First-principles data

Compound	Space group	System	Method	Remark	Result	lab value
orthorhombic scandium tantalum gallium nitride (Sc3Ta3Ga2N2)	No. 38	-	PET-OMAD-S (machine-learned potential)	-	shear modulus (VRH average) 76.28 GPa; E_VRH 194.6 GPa; highest Γ-point phonon frequency of the simulation cell 548.4 cm^-1; VRH Poisson's ratio 0.275; longitudinal wave velocity of the polycrystalline aggregate 5.138 km s⁻¹; polycrystalline transverse sound velocity 2.861 km s⁻¹	-
monoclinic TiSn2S4Se2	No. 8	atomically thin sheet, 1 layer	MACE-MPA-0+D3(BJ) (machine-learned potential)	-	ΔE_f -0.6 eV atom⁻¹	-
orthorhombic scandium tantalum germanide (ScTaGe4)	No. 22	-	DFT-PBEsol	-	bulk modulus 129 GPa	-
monoclinic Ga2NAs	No. 12	(110) surface, 10.2 Å film	DFT-PBE	doubtful: it includes the strain energy of another functional's geometry	surface energy σ 0.8 J m-2	-
scheelite lanthanum orthoniobate	-	(001) surface, 11.7 Å film	DFT-PBE	-	conduction band minimum below the vacuum level 3.0 eV	-
tetragonal intermetallic RuIrCo3	No. 107	(110) surface, 7.4 Å film	DFT-PBEsol	-	surface energy σ 3.0 J m-2	-
PtPdGeSi	P21/m	(010) surface, 7.2 Å film	DFT (LDA)	-	density of states within about 0.2 eV of the Fermi energy 0.355 states/eV per atom	-
rhombohedral intermetallic Fe3Ni2	No. 166	(10-11) surface, 9.9 Å film	DFT-PBE	-	WF 4.5 eV	-
cubic intermetallic TaFe2	No. 227	Nb atom occupying a Ta lattice site (Nb_Ta), 1 in 8	DFT-PBE	doubtful: it includes the strain energy of another functional's geometry	substitutional energy 0.2 eV	-
tetragonal ordered Sn0.5Si0.5O2	No. 88	-	HSE06@PBE	-	theoretical energy gap 3.5 eV	-
PtCuAl4	I422	(100) surface, 9.1 Å film	DFT (LDA)	doubtful	density of states within about 0.2 eV of the Fermi energy 0.312 states/eV per atom	-
In2AlP2As	Cm	(010) surface, 8.2 Å film	PBE0@PBE	-	theoretical smallest direct gap 2.833 eV	-
chalcopyrite-type zinc tin antimonide	-	(110) surface, 8.8 Å film	DFT (LDA)	-	WF 4.7 eV	-
CuPt-ordered InGaAs2	R3m	(11-20) surface, 4.2 Å film	PBE+D3	-	valence band maximum below the vacuum level 5.2 eV	-
trigonal CsSbP2O8	No. 147	neutral missing P atom (V_P), 36-atom cell, from the pure elements	DFT-r2SCAN	-	formation energy E_f 12.0 eV	-
tetragonal GaAs (gallium monoarsenide)	No. 119	neutral interstitial As (As_i), under -3% of biaxial strain in the (001) plane, 32-atom cell	DFT-r2SCAN	-	theoretical largest spacing between adjacent energy levels near the Fermi level 0.993 eV; theoretical occupied-unoccupied gap 0.000 eV	undoped GaAs (zincblende, F-43m): band gap = 1.43 eV